| compound | system | theory | remark | result |
|---|---|---|---|---|
| gas-phase reaction Al(C2H5)3 → Al(C2H5)2(CH2) + CH3 | - | r2SCAN+rVV10//PBE0-D3(BJ) | not checked against measurements | ΔrH(298 K) 310.5 kJ mol⁻¹ |
| gas-phase reaction CH2CCHC(CH2)OH → CH2C(OH)CHCCH + H | - | ωB97M-V//PBE0-D3(BJ) | not checked against measurements | ΔrH(298 K) 350.9 kJ mol⁻¹ |
| gas-phase reaction BH2(OEt) → BH3 + MeCHO | - | ωB97M-V//PBE0-D3(BJ) | not checked against measurements | ΔH_rxn at 298 K 217.4 kJ mol⁻¹; free energy change ΔG for the reaction at 298 K, 1 bar 173 kJ mol⁻¹; free energy change ΔG for the reaction at 500 K, 1 bar 143 kJ mol⁻¹; free energy change ΔG for the reaction at 700 K, 1 bar 112 kJ mol⁻¹ |
| the gas-phase protolysis Si(CH3)3(N(CH3)2) + N2H4 → Si(CH3)3(NHNH2) + HN(CH3)2 | - | CCSD(T)//ωB97X-D3(BJ) | - | ΔrH(298 K) -0.9 kJ mol⁻¹ |
| bimolecular oxidative-addition reaction between W(CO)5(g) and NH3(g) producing WH(NH2)(CO)5(g) | - | PW6B95-D3(BJ)//ωB97X-D3(BJ) | the same calculation in ωB97M-V missed its lab check on transition metals' reaction enthalpies | ΔrH(298 K) 15.6 kJ mol⁻¹ |
| the gas-phase reaction SeH(SMe) → Se + MeSH | - | ωB97M(2)//PBE0-D3(BJ) | not checked against measurements | ΔH_rxn at 298 K 185.3 kJ mol⁻¹ |
| the gas-phase reaction HfCp2Cl2 + Si(NH2)4 → Hf(NHSi(NH2)3)CpCl2 + CpH | second reactant: a molecular model of an amino group; surface modeled: silicon nitride | r2SCAN-D4//ωB97X-D3(BJ) | not checked against measurements; the new group bends back onto the metal, which a surface may not allow | ΔrH(298 K) 5.1 kJ mol⁻¹ |
| the gas-phase insertion WCl5 + SiCl2 → W(SiCl3)Cl4 | - | ωB97M-V//ωB97X-D3(BJ) | this method missed its lab check on transition metals' reaction enthalpies; strong spin-orbit coupling is left out | ΔrH(298 K) -152.2 kJ mol⁻¹; reaction Gibbs energy ΔrG at 100 °C and 1 bar -86.7 kJ mol⁻¹; reaction Gibbs energy ΔrG at 200 °C and 1 bar -68.7 kJ mol⁻¹; reaction Gibbs energy ΔrG at 300 °C and 1 bar -51.0 kJ mol⁻¹; reaction Gibbs energy ΔrG at 400 °C and 1 bar -33.3 kJ mol⁻¹ |